Computed values

Formula; Case; Functional; Remark; Initial-state chemical shift of the Zn 1s binding energy from its mean in the defect-free film [eV]; Initial-state zinc 1s core-electron binding energy minus that of the same atom without the defect [eV]
amorphous oxide of In and Zn in the atomic ratio 1:5; "Zn atom (with a share of the trapped electrons; neighbours O at 2.05, 2.08 and 2.34 Å; H at 2.16 Å; nearest metal Zn at 2.52 Å; 1.7 Å from the defect) at an O vacancy holding one H (charge -1; as H on metal; the missing O was bonded to 1 In and 3 Zn; nearest metals Zn at 1.7 Å, Zn at 1.9 Å, In at 2.1 Å, Zn at 2.6 Å and Zn at 2.9 Å)"; r2SCAN; "not checked against measurements; a learned potential made the glass; it may ionize in a larger cell; metals trap two of the electrons, and in HSE06 such forms are almost never as stable as charge +1; without the cell's charged background, about 0.2 eV higher per unit of positive charge; with the core hole its sign may differ"; 0.62; -0.26
amorphous oxide of Ga and Zn in the atomic ratio 1:2; "Zn atom (bonded to 4 O; 3.91 Å from the defect) at interstitial H (charge -1; as a hydroxyl; nearest metals Ga at 2.3 Å, Ga at 2.5 Å, Ga at 2.5 Å, Zn at 3.0 Å and Zn at 3.5 Å)"; r2SCAN; "not checked against measurements; a learned potential made the glass; metals trap two of the electrons, and in HSE06 such forms are almost never as stable as charge +1; without the cell's charged background, about 0.2 eV higher per unit of positive charge; with the core hole its sign may differ"; -0.16; -0.09
amorphous In-Zn oxide (In:Zn = 1:3); "Zn atom (bonded to 4 O; to 5 O without the defect; 2.53 Å from the defect) at an O vacancy (charge 0; the missing O was bonded to 2 In and 2 Zn; nearest metals In at 1.5 Å, In at 2.0 Å, Zn at 2.5 Å, Zn at 2.9 Å and Zn at 3.0 Å)"; r2SCAN; "not checked against measurements; a learned potential made the glass; includes a lasting rearrangement of the glass; with the core hole its sign may differ"; 0.33; 0.34